First-principles data

With SevenNet-0 (machine-learned potential), we obtain for Fe<sub>5</sub>Co<sub>4</sub>Si<sub>3</sub> in Imm2 a bulk modulus of 208 GPa.

With PET-OMAD-S (machine-learned potential), we obtain for In<sub>2</sub>AlAs<sub>3</sub> in C222<sub>1</sub> an elastic Debye temperature θ<sub>D</sub> of 257.8 K.

With r2SCAN, we obtain for Ba<sub>2</sub>Cu<sub>2</sub>Cr<sub>2</sub>Te<sub>5</sub>S in Pm a density of states within about 0.4 eV of the Fermi energy of 0.212 states/eV per atom, a spin polarization near the Fermi level of 88.29 % and a largest on-site spin moment of 3.315 Bohr magnetons.

With HSE06, we obtain for the neutral point defect Li<sub>Ca</sub> in LiCa<sub>2</sub>NSe in P4/mmm (40-atom cell, μ<sub>i</sub> = μ<sub>i</sub>(pure element)) (remark: doubtful: it includes the strain energy of another functional's geometry) a ΔE<sub>f</sub> of 2.4 eV.

With rVV10, we obtain for the point defect Sb<sub>Ta</sub> in TaCl<sub>4</sub> in C2/m (1 of 12 replaced) a substitution energy E<sub>sub</sub> of 2.9 eV.

Calculations on NaLi<sub>2</sub>Rh<sub>3</sub>S<sub>6</sub> in R-3 with AM05 yield a bulk modulus of 73 GPa.

Calculations on the point defect Mn<sub>Cr</sub> in Fe<sub>2</sub>CrCSn in P4/mmm (doped with 16.7% manganese) with BEEF-vdW yield a density of states within about 0.4 eV of the Fermi energy of 0.841 states/eV per atom, a spin polarization near the Fermi level of -24.37 %, a total spin moment per cell of 22.06 Bohr magnetons and a largest on-site spin moment of 1.620 Bohr magnetons.

With LDA, we obtain for SbAsP6 in Pm (remark: doubtful: it includes the strain energy of another functional's geometry) an E<sub>mix</sub> (ref. AsP<sub>3</sub> and SbP<sub>3</sub>, both R3m) of 7.711 meV per atom.

With HSE06, we obtain for the (110) surface of K2NaIrH6 in Fm-3m (11.3 Å film) an E<sub>vac</sub> − E<sub>CBM</sub> of 1.8 eV.

Calculations on Hf<sub>12</sub>ZrAl<sub>3</sub> in P4/mmm with r2SCAN+D3(BJ)-ATM+SOC yield a density of states within about 0.4 eV of the Fermi energy of 0.949 states/eV per atom.

Calculations on the Sr<sub>2</sub>MgS<sub>3</sub>(10-10) surface in P-3m1 (thickness t = 14.0 Å) with PBEsol+D3(BJ) (remark: doubtful: it includes the strain energy of another functional's geometry) yield a surface energy γ of 1.2 J m-2.

Calculations on the Ca<sub>3</sub>Pd<sub>4</sub>Sn<sub>2</sub>(010) surface in C2/m (thickness t = 9.0 Å) with HSE06 (remark: doubtful: it includes the strain energy of another functional's geometry) yield a surface energy γ of 1.0 J m-2.